DFT results

* AgCuNiSn (P21/m), neutral Sn vacancy, 32-atom cell: DFT-LDA density of states within about 0.4 eV of the Fermi level 0.464 states/eV per atom
* monoclinic HgIn₂PbCl₄(010) surface (No. 12), t_film = 10.8 Å: r2SCAN meta-GGA electron affinity 3.30 eV
* monoclinic Co₂In₂SnSb (No. 8): HSE06 hybrid DFT density of states within about 0.4 eV of the Fermi level 0.474 states/eV per atom
* trigonal ordered Ga₀.₅Al₀.₅Te₀.₅Se₀.₅ (No. 156), neutral aluminum vacancy (site 3 of 4), 48 atoms per supercell: DFT-LDA (remark: doubtful) net spin moment of the cell 0.363 μB, largest spin moment on one atom 0.047 μB